Calculated properties

| compound | symmetry | method | result |
|---|---|---|---|
| CaLu2Co9 | R-3m, no. 166 | r²SCAN | mean atomic volume 14 Å³/atom |
| HfZrP | Pnma, no. 62 | Eliashberg theory (on r2SCAN's linear response, with PBEsol's spin-orbit correction) | r2SCAN electronic specific heat coefficient γ, including any spin-orbit correction 6.04 mJ/(mol K²); r2SCAN superconducting critical temperature from the anisotropic Eliashberg equations with any spin–orbit coupling (SOC) correction applied 0.4 K; electron-phonon mass enhancement parameter λ 0.42; isotropic Migdal–Eliashberg critical temperature 0.4 K; clean-limit London penetration depth (r2SCAN, with any spin-orbit correction) 79 nm; coherence length ξ of the defect-free superconductor from r2SCAN, with any correction for spin-orbit interaction 783 nm |